Simulation summary

formula & space group & system & theory & remark & result \\
\hline
gas-phase complex formed between Ti(CH3)Cl3 and (CH3)2NNH2 before protolysis releases CH4 and leaves Ti(CH3N(CH3)NH)Cl3 & - & in the singlet electronic state & ωB97M-V//ωB97X-D3(BJ) & not checked against measurements & ΔH(298 K) relative to separated reactants -67.0 kJ mol⁻¹ \\
zinc-blende GaAs & F-43m & Ir on Ga's site, charge +1, spin 1/2, about C3v symmetry, nucleus: As with 4 Ga at 2.45 to 2.46 Å, 6.22 Å from the atom with the most spin, mean of 3 alike & r²SCAN on HSE06 geometries & sensitive to the k-mesh & N↑ − N↓ in the atom's Voronoi cell 0.019 electrons \\